{"formula": "initially bare rutile GeO2(110), after adsorbing 3.7 HCl per nm²", "case": "1.07 nm² cell", "xc": "r2SCAN+rVV10", "remark": "sensitive to the slab's thickness", "Q_Bader (mean) of added H bound to 1 O [e]": 0.64, "mean H-O bond distance for added H coordinated to 1 O [angstrom]": 0.988}
{"formula": "initially bare 4H-SiC(11-20), after adsorbing 7.5 HBr per nm²", "case": "1.07 nm² cell", "xc": "r2SCAN+rVV10", "Q_Bader (mean) of added H bound to 1 C [e]": 0.09, "mean H-C bond distance for added H coordinated to 1 C [angstrom]": 1.095}
{"formula": "initially adsorbate-free Si(111)-(2×2) with adatoms and rest atoms, bearing 2.0 adsorbed HCl per nm²", "case": "1.53 nm² cell", "xc": "r2SCAN+rVV10", "remark": "a rebuilt layer, which a real surface needn't reach", "Q_Bader (mean) of added H bound to 1 Si [e]": -0.66, "mean H-Si bond distance for added H coordinated to 1 Si [angstrom]": 1.495}
{"formula": "initially bare GaN(10-10), after adsorbing 4.1 Cl per nm²", "case": "0.99 nm² cell", "xc": "r2SCAN+rVV10", "Q_Bader (mean) of added Cl bound to 1 N [e]": -0.04, "mean Cl-N bond distance for added Cl coordinated to 1 N [angstrom]": 1.776}
{"formula": "bare W(110) following bromine adsorption, 10.6 × 10¹⁴ cm⁻² Br added", "case": "0.85 nm² cell", "xc": "r2SCAN+rVV10", "Q_Bader (mean) of added Br bound to 3 W [e]": -0.41, "mean Br-W bond distance for added Br coordinated to 3 W [angstrom]": 2.601}
{"formula": "α-quartz SiO2(10-10) with 7.6 vicinal silanols per nm², after replacing 0.8 OH per nm² by F", "case": "1.31 nm² cell", "xc": "r2SCAN+rVV10", "Q_Bader (mean) of added F bound to 1 Si [e]": -0.87, "mean F-Si bond distance for added F coordinated to 1 Si [angstrom]": 1.593}
{"formula": "bare Ir(100) following sulfur adsorption, 3.4 × 10¹⁴ cm⁻² S added", "case": "1.18 nm² cell", "xc": "r2SCAN+rVV10", "Q_Bader (mean) of added S bound to 4 Ir [e]": -0.33, "mean S-Ir bond distance for added S coordinated to 4 Ir [angstrom]": 2.390}
{"formula": "hydroxylated (111) face of MgO carrying 13.1 bridge-bonded OH groups per square nanometer, onto which 6.6 HCl per square nanometer have been adsorbed", "case": "0.92 nm² cell", "xc": "r2SCAN+rVV10", "remark": "a rebuilt layer, which a real surface needn't reach", "Q_Bader (mean) of added Cl bound to 1 Mg [e]": -0.83, "mean Cl-Mg bond distance for added Cl coordinated to 1 Mg [angstrom]": 2.308}